Within TASK on r2SCAN geometries, β-Ga2O3 (C2/m) with 4.17% Ti occupancy of the Ga sublattice (N_Ti = 1.6×10²¹ cm⁻³) (neutral impurity under periodic boundary conditions, site surrounded by 6 O, site-symmetry group m (C_s), cell held at the undoped r2SCAN lattice, without spin-orbit coupling) (remark: not checked against measurements) is found to have a shift of the valence band edge on doping (aligned at the host's cores) of -0.018 eV, a spectral weight kept by the valence band edge of 99 %, a share of the valence band edge on Ti of 0.1 %, a spin splitting of the valence band edge (minority minus majority) of -0.007 eV, a shift of the conduction band edge on doping (aligned at the host's cores) of 0.131 eV and a spectral weight kept by the conduction band edge of 94 %.